Calculated properties

* BiCeO2Te (P21/m): r2SCAN density of states within about 0.2 eV of the Fermi level 1.431 states/eV per atom, spin polarisation near the Fermi level 86.49 %, largest spin moment on one atom 0.725 μB
* C4OS5 (Pc), under 2 GPa pressure: rVV10 electron effective mass 1.59 m_e
* Ba4O10Zr3 (I4/mmm), under 4 GPa pressure: HSE06 theoretical smallest direct gap 4.923 eV
* Pd6SbTa (P4/mmm): MACE-MPA-0 (machine-learned potential) volume 16 Å³/atom
* CaCs2S4Zn2 (C2/m): r2SCAN formation energy -1.5 eV/atom
* WRu6Si5 (Cmmm): PET-OMat-S (machine-learned potential) lowest optical phonon at the zone centre (negative if imaginary) 44.25 cm⁻¹
* F3O3Rb3Te (R3), in the unit cell of Cs3TeO3F3: r2SCAN mean distance to the nearest neighbour 2.249 Å, mean distance from the Rb site to its first shell of neighbours 3.205 Å
* BaN4Pb2SrZn2 (Amm2): PET-MAD-S 1.6 (machine-learned potential) (remark: without LO-TO splitting) highest zone-center phonon 739 cm-1
* LSAO (SrLaAlO4) (I4mm): evGW0@r2SCAN theoretical band gap 5.4 eV
* 4H-Ge (P63/mmc), +3% uniaxial strain along [0001], other dimensions held: HSEsol theoretical smallest direct gap 0.290 eV
* Ag7F31Zr6 (R-3), +1% strain along the [11-20] axis, no transverse cell relaxation: r2SCAN+rVV10+SOC theoretical smallest direct gap 3.143 eV
* InO6ScY2 (R-3): QSGW onset of strong absorption (10 per μm) 7.496 eV, reflectance at 589 nm 9.257 %, refractive index at 589 nm 1.875, extinction coefficient at 589 nm 0.000, refractive index at 193 nm 2.221, extinction coefficient at 193 nm 0.000
* Ga6Nb5 (Cmmm): PET-MAD-S 1.6 (machine-learned potential) formation energy -0.3 eV/atom
* Ag2AlCu (P4/mmm), in the unit cell of Ni2CuAl: r2SCAN elastic Debye temperature 441.7 K
* BGa2InP4 (P-42m): PBEsol formation energy -0.2 eV/atom
* AlB5V4 (Amm2), under 1.5 GPa pressure: OFR2 density of states within about 0.2 eV of the Fermi level 0.466 states/eV per atom
* FeNi8Pt3 (P2/m): BEEF-vdW magnetic moment 0.8 μB/atom
* Cl3CoNa (Cmc21): PBEsol magnetic moment 0.6 μB/atom
* Al3CrO8Zn2 (R-3m): M06-SX theoretical band gap 5.8 eV
* C14H24Sn2 (C2/m): TASK theoretical band gap 5.5 eV
* Ni2ScTi (P4/mmm): r2SCAN-L (remark: doubtful: it includes the strain energy of another functional's geometry) formation energy -0.4 eV/atom
* Ga2InN6Sc3 (Amm2): r2SCAN (remark: doubtful) electron effective mass 0.38 m_e
* Ni2RhRu7 (P3m1): PET-OMat-S (machine-learned potential) shear modulus (Hill average) 134.6 GPa, Young's modulus (Hill average) 345.6 GPa, elastic constant C11 464.4 GPa, elastic constant C12 171.1 GPa, elastic constant C13 157.9 GPa, elastic constant C33 493.0 GPa
* CaGeLa2O6 (R-3): r2SCAN hole mass (harmonic mean over directions) 1.392 m_e, shear modulus (Hill average) 56.44 GPa, Young's modulus (Hill average) 149.3 GPa, elastic constant C11 245.6 GPa, elastic constant C12 100.4 GPa